Computed values

formula  space group  theory  calculated band gap [eV]
RbO3Cl  R3m  WC  5.19